According to LAK on r2SCAN geometries, a Zn atom (bonded to 4 O at 1.94 to 2.07 Å) in amorphous oxide of In and Zn in the atomic ratio 1:5 (defect-free, quenched sample 5) (remark: such values missed their lab check; a learned potential made the glass) has a quadrupole coupling C_Q of ⁶⁷Zn of 15.0 MHz. At the HSE06 on r2SCAN geometries level, a Zn atom (bonded to 4 O; 2.87 Å from the defect) (the higher in coupling of 2 such) at an O vacancy (charge +2; the missing O was bonded to 2 In and 2 Zn; nearest metals In at 2.4 Å, In at 2.5 Å, Zn at 2.5 Å, Zn at 2.9 Å and Zn at 2.9 Å) in amorphous oxide of In and Zn in the atomic ratio 1:3 (remark: such values missed their lab check; a learned potential made the glass) shows a quadrupole coupling C_Q of ⁶⁷Zn of 25.5 MHz. According to LAK on r2SCAN geometries, a Zn atom (bonded to 4 O; 2.59 Å from the defect) at interstitial H (charge -1; as a hydroxyl; nearest metals Ga at 2.4 Å, Zn at 2.6 Å, In at 3.0 Å, Ga at 3.1 Å and Ga at 3.5 Å) in a-InGaZnO (In:Ga:Zn = 1:2:1) (remark: such values missed their lab check; a learned potential made the glass; it may ionize in a larger cell; metals trap two of the electrons, and in HSE06 such forms are almost never as stable as charge +1) has a quadrupole coupling C_Q of ⁶⁷Zn of -27.5 MHz. At the r2SCAN level, a Zn atom (neighbours O at 1.94, 2.00 and 2.09 Å; H at 1.53 Å; nearest metal Ga at 3.02 Å; 1.53 Å from the defect) at an O vacancy holding two H (charge 0; as two H on metals; the missing O was bonded to 1 In, 1 Ga and 1 Zn; nearest metals Ga at 1.8 Å, Zn at 1.9 Å, In at 2.2 Å, Ga at 3.2 Å and Ga at 3.5 Å) in a-InGaZnO (In:Ga:Zn = 3:2:1) (remark: such values missed their lab check; a learned potential made the glass) shows a quadrupole coupling C_Q of ⁶⁷Zn of -31.5 MHz and a field-gradient asymmetry η of 0.79.